With r²SCAN, we obtain for LuYO3 (C2) a Frohlich constant for electrons of 1.81, a binding energy of the electron polaron of 132 meV, an electron polaron effective mass of 0.70 mₑ, a dimensionless Fröhlich hole–phonon coupling constant of 5.82 and a mean longitudinal optical phonon energy of 71 meV.
With r2SCAN + SOC, we obtain for holes in Y2GeNbN5 (Cmc21) (remark: The undoped crystal's own electrons and holes change the coefficient by 10 μV/K or more up to 10¹⁸ per cm³ at 600 K and up to 10¹⁹ at 900 K, and the second set's often at heavier doping and lower temperature too. Those values, of which some even have their sign reversed, hang on the gap, and on giving electrons and holes the same relaxation time. r2SCAN usually makes a gap too narrow. HSE06 gives these bands a gap of 1.09 eV) a Seebeck coefficient S at T = 300 K and doping concentration 1e+18 cm⁻³ of 483 μV/K, a Seebeck coefficient S at T = 300 K and doping concentration 1e+19 cm⁻³ of 288 μV/K, a Seebeck coefficient S at T = 300 K and doping concentration 1e+20 cm⁻³ of 122 μV/K and a Seebeck coefficient S at T = 300 K and doping concentration 1e+21 cm⁻³ of 52 μV/K.
Calculations on RbNdO2 (R-3m) (at 600 K) with r²SCAN yield a median phonon group velocity (heat-carrying modes, κ_max direction) of 2.0 km s⁻¹ and a τ_median of heat carriers along the axis of largest κ of 2.6 ps.
With r2SCAN + SOC, we obtain for holes in Na5H7Se4O18 (P-1) (remark: The holes are so heavy that they may hop rather than move in bands, which the calculation assumes) a maximum S²σ/τ at 300 K of 7.5 ×10¹⁰ W/(m K² s), a maximum S²σ/τ at 600 K of 6.3 ×10¹⁰ W/(m K² s) and a maximum S²σ/τ at 900 K of 5.4 ×10¹⁰ W/(m K² s).
With r2SCAN and HSE06, we obtain for BaCrSeO6 (C2) (remark: signs depend on the cell's orientation) a piezoelectric strain tensor component d14 of 18.5 pC/N, a piezoelectric strain tensor component d16 of 24.1 pC/N, a piezoelectric strain tensor component d21 of -0.4 pC/N, a piezoelectric strain tensor component d22 of 1.3 pC/N, a piezoelectric strain tensor component d23 of 1.0 pC/N and a piezoelectric strain tensor component d25 of -0.4 pC/N.
Calculations on holes in In2O3 (Pbcn) with r2SCAN + SOC (remark: The undoped crystal's own electrons and holes change the coefficient by 10 μV/K or more up to 10¹⁸ per cm³ at 900 K, and the second set's often at heavier doping and lower temperature too. Those values hang on the gap, and on giving electrons and holes the same relaxation time. r2SCAN usually makes a gap too narrow. HSE06 gives these bands a gap of 2.48 eV; The holes are so heavy that they may hop rather than move in bands, which the calculation assumes) yield a Seebeck coefficient S at T = 600 K and doping concentration 1e+18 cm⁻³ of 892 μV/K, a Seebeck coefficient S at T = 600 K and doping concentration 1e+19 cm⁻³ of 694 μV/K, a Seebeck coefficient S at T = 600 K and doping concentration 1e+20 cm⁻³ of 495 μV/K and a Seebeck coefficient S at T = 600 K and doping concentration 1e+21 cm⁻³ of 298 μV/K.
With r²SCAN, we obtain for IrF4 (iridium(IV) fluoride) (Fdd2) a heat capacity per unit mass at constant volume and 298 K of 0.372 J/(g K).
With r²SCAN, we obtain for NdBi2O4Br (P4/mmm) (at 600 K) a grain-interior phonon thermal conductivity parallel to a at 100 nm grain size of 3.3 W/(m·K), a lattice thermal conductivity along the b axis within a single 100 nm grain of 3.3 W/(m·K) and a lattice thermal conductivity κ_L of an individual 100 nm crystallite along the c axis of 0.54 W/(m·K).
Calculations on CoPt2O6 (P-31m) (at 600 K) with r2SCAN+U yield a frequency at 50% cumulative lattice thermal conductivity of 92 1/cm and a frequency at 90% cumulative lattice thermal conductivity of 187 1/cm.
Calculations on melanothallite (Cu2OCl2) (at 600 K) with r²SCAN yield a median mean free path of heat-carrying phonons of 8.0 nm, a median phonon group velocity (heat-carrying modes) of 2.3 km s⁻¹ and a median phonon lifetime (heat-carrying modes) of 3.0 ps.
Calculations on CdCN2 (R-3m) with r²SCAN yield a pressure shift rate of the highest-frequency vibrational mode of 9.0 cm-1/GPa, a −∂ln ν/∂ln V for the topmost phonon mode of 0.40, a minimum mode Grüneisen parameter γ_min (ω ≥ 50 cm-1) of -0.1 and a bulk modulus of 91 GPa.
Calculations on Ba2SrMoO6 (C2/m) with HSE06 yield a high-frequency dielectric constant ε_∞ of 4.13, a RI of 2.03, a birefringence magnitude of 0.007, a reflectance in the transparent region below the gap of 0.116 and an electronic contribution to the polarizability of 19.2 Å³ per formula unit.
Calculations on Zn4TeSe3 (R3m) with r2SCAN+rVV10 yield an axial thermal expansivity (1/a)(da/dT) at 300 K of 7.9 ppm/°C, a linear thermal expansion coefficient α_b at 300 K of 7.9 ppm/°C and a c-axis CTE at 300 K of 7.0 ppm/°C.
Calculations on Ni2NbBO6 (Pnma) (at 600 K) with r2SCAN+U yield a 50% quantile of the κ_L-weighted phonon frequency distribution for a 100 nm grain size of 85 1/cm and a 90% quantile of the κ_L-weighted phonon frequency distribution for a 100 nm grain size of 211 1/cm.
With r2SCAN+U, we obtain for K2LiMnO4 (C2/m) a heat capacity per unit mass at constant volume and 298 K of 0.774 J/(g K).
With r²SCAN, we obtain for antiperovskite Mg3BiN (at 600 K) a cubic force at classical thermal amplitudes (% of harmonic) of 21, a 4ph percentage of the scattering rate of heat-carrying modes of 12 and a percentage of lattice thermal conductivity from wave-like tunnelling of 11.
Calculations on V4Al3 (I4/mmm) with r²SCAN yield a Tc with μ* = 0.10 of 0.14 K and a Tc with μ* = 0.16 of 0.00 K.
Calculations on Cu2ZnSiSeS3 (Cm) with r²SCAN (remark: signs depend on the cell's orientation) yield a Pockels tensor component r51 (electronic part) of -0.49 pm/V, a Pockels tensor component r42 (electronic part) of 0.23 pm/V, a Pockels tensor component r13 (electronic part) of -0.51 pm/V, a Pockels tensor component r23 (electronic part) of 0.25 pm/V, a Pockels tensor component r33 (electronic part) of -0.36 pm/V and a Pockels tensor component r53 (electronic part) of -0.13 pm/V.
Calculations on holes in La2SiO4(CO3) (P-1) with r2SCAN + SOC yield a Seebeck coefficient S at T = 900 K and doping concentration 1e+18 cm⁻³ of 761 μV/K, a Seebeck coefficient S at T = 900 K and doping concentration 1e+19 cm⁻³ of 563 μV/K, a Seebeck coefficient S at T = 900 K and doping concentration 1e+20 cm⁻³ of 365 μV/K and a Seebeck coefficient S at T = 900 K and doping concentration 1e+21 cm⁻³ of 170 μV/K.
Calculations on holes in Bi(HSeO3)(SeO3) (Cc) with HSE06 + SOC yield a Seebeck coefficient S at T = 600 K and doping concentration 1e+18 cm⁻³ of 776 μV/K, a Seebeck coefficient S at T = 600 K and doping concentration 1e+19 cm⁻³ of 578 μV/K, a Seebeck coefficient S at T = 600 K and doping concentration 1e+20 cm⁻³ of 380 μV/K and a Seebeck coefficient S at T = 600 K and doping concentration 1e+21 cm⁻³ of 183 μV/K.
With r2SCAN + SOC, we obtain for negative charge carriers (e⁻) in SnGe3O8 (Immm) a maximum S²σ/τ at 300 K of 2.0 ×10¹⁰ W/(m K² s), a maximum S²σ/τ at 600 K of 5.7 ×10¹⁰ W/(m K² s) and a maximum S²σ/τ at 900 K of 10 ×10¹⁰ W/(m K² s).
Calculations on ZnAlSbTe (R3m) with HSE06 yield a high-frequency dielectric constant ε_∞ of 8.64, a RI of 2.94, a birefringence magnitude of 0.020, a reflectance in the transparent region below the gap of 0.242 and an electronic contribution to the polarizability of 19.7 Å³ per formula unit.
Calculations on CaGd2O4 (Fd-3m) (at 300 K) with r²SCAN yield a median mean free path of heat-carrying phonons of 150 nm, a median phonon group velocity (heat-carrying modes) of 2.6 km s⁻¹ and a median phonon lifetime (heat-carrying modes) of 51 ps.
Calculations on Nb2C (Pnma) with r²SCAN yield a root mean square displacement (RMSD) of Nb along the crystallographic a axis at 298 K of 0.051 Å, a root-mean-square displacement of niobium atoms along b at 298 K of 0.054 Å, a √⟨u_c²⟩ of Nb at 298 K of 0.051 Å, a root mean square displacement (RMSD) of C along the crystallographic a axis at 298 K of 0.060 Å, a root-mean-square displacement of carbon atoms along b at 298 K of 0.060 Å and a √⟨u_c²⟩ of C at 298 K of 0.063 Å.